DFT results

[DFT-HSE06] 3C-silicon carbide, phosphorus-vacancy pair (P_Si–V_C), 3C polytype, q = +2, S = 1/2, near-C3v symmetry: total spin-up minus spin-down population of the C atoms = 0.32 electrons, total spin-up minus spin-down population of the P atoms = 0.34 electrons, total spin-up minus spin-down population of the Si atoms = 0.34 electrons